Computed values

CCSD(T)-corrected RPA+rSE//r²SCAN+rVV10 predicts that RuCp2 adsorbed on α-quartz SiO2(0001) with 9.7 geminal silanols per nm² (coverage 0.70 per nm², intact) (remark: not checked against measurements; the cluster correction is less sure than usual) has a ΔE_ads (negative means binding) of -0.45 eV. HSE06-D3//r²SCAN+rVV10 gives Ni(acac)2 on hydroxyl-terminated α-Al2O3(0001) with 15.3 nm⁻² bridging OH (coverage 0.73 per nm², intact) (remark: not checked against measurements) a ΔE_ads (negative means binding) of -1.86 eV. r²SCAN+rVV10 gives NO on an amorphous HfO2 film surface with [OH] = 6.7 nm⁻² (coverage 0.84 per nm², intact) (remark: not checked against measurements; one small patch, and a learned potential made the glass) a ΔE_ads (negative means binding) of -0.45 eV.